Simulation summary

- RhSi in Pnma, interstitial Fe diffusion, axes b < a < c: PBEsol on r2SCAN geometries (remark: not checked against measurements) migration barrier (along [010]) 1.59 eV, migration barrier (within the (100) plane) 2.09 eV, migration barrier (in all three dimensions) 2.31 eV, solution energy at the highest saddle (against bulk Fe) 3.78 eV
- zinc blende GaN with Ca on 12.5% of the cation sites and Ge on 12.5% of the cation sites, stress-free, one quasi-random Ga36Ca6Ge6N48 cell: DFT (LDA) (remark: not checked against measurements) energy relative to the wurtzite phase 1.1 meV per formula unit
- gaseous CuCl(PMe3), name: chloro(trimethylphosphine)copper: binary-encounter-Bethe (BEB) theory on G0W0 levels//ωB97X-D3(BJ) (remark: not checked against measurements) peak total electron-impact ionization cross section 19.6 Å², electron energy at the peak of the ionization cross section 81 eV
- GaAs, Be-vacancy pair (Be_Ga–V_Ga), net spin 3 μB at charge -1 and 2 μB at charge -2, in a metastable form at charge -1: DFT (r2SCAN) (remark: the spin is unsure; the pair isn't bound at some charges; such energies were too low in their lab check) vertical emission energy if radiative (electron capture at charge -1) 0.62 eV, vertical photoionization energy (hole release from charge -1) 0.34 eV
- 2H-WSe₂:Br (P63/mmc, [Br] = 5.0×10²⁰ cm⁻³, 1.56% of Se sites), bulk layered crystal, periodic array of neutral dopants, at the undoped r2SCAN+rVV10 lattice: r2SCAN+rVV10 (remark: not checked against measurements) mean linear lattice strain if the cell were freed -0.054 %, lattice strain along c if the cell were freed -0.051 %, lattice strain perpendicular to c if the cell were freed -0.055 %, linear lattice strain per dopant density -1.06 Å³, calculated change in the band gap from the dopants' lattice strain alone -0.002 eV
- α-quartz SiO₂ in P3₂21, Ge-H pair (Ge_Si–Hᵢ), net spin 0 μB at charge +1 and 1 μB at charge 0: DD-r2SCAN (remark: it has rearranged away from the named sites; one charge is never the lowest (negative U); such values missed their lab check) relaxation energy (charge +1, from the geometry of charge 0) 3.54 eV, relaxation energy (charge 0, from the geometry of charge +1) 2.90 eV
- alpha-quartz GeO₂ in P3₁21, Al dopant on a Ge site, charge +1, spin 1, about C2 symmetry, nucleus: Ge with 4 O at 1.72 to 1.75 Å, 3.76 Å from the atom with the most spin, mean of 2 alike: hybrid DFT (HSE06) quadrupole coupling eQVzz/h of ⁷³Ge 11.2 MHz, field-gradient asymmetry η 0.43, net spin on the atom (in its Voronoi cell) 0.000 electrons, net s spin on the atom (in its PAW sphere) -0.001 electrons, net d spin on the atom (in its PAW sphere) 0.001 electrons
- atomic oxygen (one atom) on free-standing pristine ML 1H-WSe₂: r2SCAN+rVV10 (remark: r2SCAN+rVV10 missed the one such barrier measured; a lower site may be missing; the highest hop lies on one face, not in the crossing) barrier to pass through the sheet from its deepest site 2.33 eV
- reconstructed bare β-Ga₂O₃(010), recoil ejection of Ga from the surface, kick along the outward normal to the Ga atom, which has 4 Ga-O bonds to the surface and lies 0.29 Å below the highest atom, 1.37 nm² cell at 0 K, one trajectory after a recoil of 14.6 eV: r2SCAN molecular dynamics kinetic energy of the Ga along the normal (at 78.19 fs) 4.21 eV, kinetic energy of the Ga along the normal (at 91.75 fs) 3.67 eV, kinetic energy of the Ga along the normal (at 109.16 fs) 3.24 eV
- dissociation of adsorbed Mo((CH₃)₃CN)2Cl₂ into Mo((CH₃)₃CN)Cl₂* plus (CH₃)₃CN* on molybdenum ((110) facet) preloaded with 6.8 Cl per square nanometre, 1.75 nm² cell: harmonic transition-state theory on rev-vdW-DF2 (remark: this method missed its lab check on clean surfaces' barriers; may be too fast, as any rise to the separated fragments isn't counted) log10 of the reaction probability per collision from the gas (300 °C, if the layer doesn't block it) 0.0
- diffusion of the interstitial C along the coincidence interface of tetragonal WSi2(110) with Ta-terminated WC-type TaN(0001), matched at 4:9 surface cells, rotated by 0.2°, TaN strained by 3.1% and 2.3%: DFT-PBEsol (remark: the same calculation in r2SCAN missed its lab check; an idealized interface) segregation energy from the same defect in bulk WSi2 (negative if bound) -4.20 eV
- a free-standing (100) film of 8 cation layers cut from tetragonal (P42/nmc) Hf0.5Zr0.5O2, indexed on a 3.6 × 3.6 × 5.2 Å cell, Hf and Zr in alternate planes, with 3 HF taken up on each face per 37 Å² cell: LDA on r2SCAN+rVV10 geometries (remark: not checked against measurements; it may have no barrier to the lower form; sensitive to the arrangement of H; only metastable) magnitude of the difference between its faces' vacuum levels 0.41 eV
- MoP in P-6m2, Be migration by the vacancy mechanism, on Mo's site, paired with a vacancy of Mo: PBEsol on r2SCAN geometries (remark: not checked against measurements; a structure wasn't relaxed in its final electronic state) solute-vacancy binding energy (positive if they attract) 0.23 eV
- a-InGaZnO (In:Ga:Zn = 1:3:2), Zn atom (bonded to 4 O; 3.45 Å from the defect) at an O vacancy (charge 0; the missing O was bonded to 2 In and 1 Ga; nearest metals In at 1.3 Å, In at 1.8 Å, Ga at 2.9 Å, Zn at 3.3 Å and Zn at 3.5 Å): DFT (r2SCAN) (remark: not checked against measurements; a learned potential made the glass; with the core hole its sign may differ) initial-state Zn 1s binding-energy shift (relative to its element's mean in the defect-free film) -0.18 eV, initial-state Zn 1s binding-energy shift (relative to the same atom without the defect) 0.06 eV
- monoclinic HfO₂ in P2₁/c, N-vacancy pair (N_O–V_O), on the O site with 4 Hf neighbours at a mean 2.20 Å and the O site with 3 Hf neighbours at a mean 2.08 Å, net spin 0 μB at charge +1 and 1 μB at charge 0: DFT (r2SCAN) (remark: such barriers missed their lab check, and real ones can be far lower) Marcus capture barrier (electron capture at charge +1) 0.01 eV
- GaSb (110) surface, otherwise clean, reaction AsH3(g) + Cl* → AsH2* + HCl(g) (exchange with a surface group; the molecule's H atom bonds to the surface group's Cl atom, and the rest of the molecule stays on the surface) at a surface Ga atom, a neighbouring Sb bears H, 1.58 nm² cell: rev-vdW-DF2//r2SCAN+rVV10 (remark: not checked against measurements) adsorption energy before reaction (negative if bound) -0.61 eV, reaction energy (from the separated reactants to the separated products) 0.51 eV, reaction energy (from the separated reactants to the adsorbed products, before desorption) 0.05 eV, desorption energy of the gaseous product 0.46 eV